[DFT-PBEsol] MgLi2SiS4 (I-42m, #121), lattice fixed to that of MgLi2SiSe4: strong optical absorption onset E_onset at 10 μm⁻¹ = 3.682 eV, reflectivity R(λ = 589 nm) = 15.47 %, RI at 589 nm = 2.296, k (589 nm) = 0.000, RI at 193 nm = 2.645, k (193 nm) = 1.496
[DFT-HSE06] CaSiF6 (R-3), +2% uniaxial strain along [0001]: strong optical absorption onset E_onset at 10 μm⁻¹ = 10.97 eV, reflectivity R(λ = 589 nm) = 1.702 %, RI at 589 nm = 1.300, k (589 nm) = 0.000, RI at 193 nm = 1.337, k (193 nm) = 0.000
[DFT-HSE06] O3-NaScO2, [0001]–[1-100] shear strain: +4.5%: strong optical absorption onset E_onset at 10 μm⁻¹ = 6.580 eV, reflectivity R(λ = 589 nm) = 8.352 %, RI at 589 nm = 1.813, k (589 nm) = 0.000, RI at 193 nm = 2.490, k (193 nm) = 0.016
[DFT-r2SCAN] Zn2Cd2SSe3 (P-42_1m, #113): strong optical absorption onset E_onset at 10 μm⁻¹ = 3.044 eV, reflectivity R(λ = 589 nm) = 21.01 %, RI at 589 nm = 2.652, k (589 nm) = 0.303, RI at 193 nm = 2.031, k (193 nm) = 2.136
[DFT-r2SCAN] BaCu2Se2 (Pnma, #62), (001) plane strained biaxially by +3%, remaining dimensions unchanged: strong optical absorption onset E_onset at 10 μm⁻¹ = 2.063 eV, reflectivity R(λ = 589 nm) = 30.36 %, RI at 589 nm = 3.373, k (589 nm) = 0.499, RI at 193 nm = 2.063, k (193 nm) = 1.998
[DFT-r2SCAN] TlAgMnSnCl6 (R3, #146), lattice fixed to that of TlAgMnSnBr6 (remark: doubtful: the result may have an error that comes from the set-up or the analysis): strong optical absorption onset E_onset at 10 μm⁻¹ = 3.791 eV
[DFT-PBEsol] Bi2Ge2O7 (C2/m, #12): strong optical absorption onset E_onset at 10 μm⁻¹ = 3.457 eV, reflectivity R(λ = 589 nm) = 16.66 %, RI at 589 nm = 2.380, k (589 nm) = 0.004, RI at 193 nm = 1.804, k (193 nm) = 1.308
[PBEsol0] PbTe (P6_3/mmc, #194): strong optical absorption onset E_onset at 10 μm⁻¹ = 2.257 eV, reflectivity R(λ = 589 nm) = 46.44 %, RI at 589 nm = 5.273, k (589 nm) = 0.172, RI at 193 nm = 0.694, k (193 nm) = 2.237; vs expt.: PbTe (Fm-3m): refractive index = 5.63 (long-wavelength electronic limit)